Calculations on C14 YMg2 [P63/mmc] with r2SCAN yield a mass per unit volume of 2.92 g/cm3, a decomposition energy (negative if stable) of -6 meV atom⁻¹, an E_coh of 2.62 eV atom⁻¹ and an electronic DOS g(EF) of 0.90 per eV per atom. With r2SCAN, we obtain for NpOBr [P4/nmm] a mass per unit volume of 8.68 g/cm3, a decomposition energy (negative if stable) of -123 meV atom⁻¹ and an E_coh of 5.75 eV atom⁻¹. With r2SCAN+rVV10, we obtain for CaPb₃ [Pm-3m] a mass per unit volume of 9.46 g/cm3, an E_coh of 3.29 eV atom⁻¹ and an electronic DOS g(EF) of 0.25 per eV per atom. With r2SCAN, we obtain for U₂SiAs [C2/m] a mass per unit volume of 10.09 g/cm3, an E_coh of 5.39 eV atom⁻¹ and an electronic DOS g(EF) of 0.534 per eV per atom.